DFT results

formula	system	functional	remark	energy change on ligand uptake [eV]
F-covered monoclinic HfO$_2$($\bar{1}$11), 18.3 F atoms/nm²	reaction Hf(OCH3)* + F* + Si(CH3)3(OCH3)(g) → Hf(OCH3)2* + SiF(CH3)3(g) at a top Hf atom (originally bonded to 6 F; already out on the surface, 6.3 Å from its lattice site), reconstructed surface, 1.31 nm² cell	rev-vdW-DF2//r2SCAN+rVV10	not checked against measurements; includes a rearrangement of the surface; the surface has many rebuilt forms, and lower ones may exist; the surface is metastable, as it has a lower form	-0.30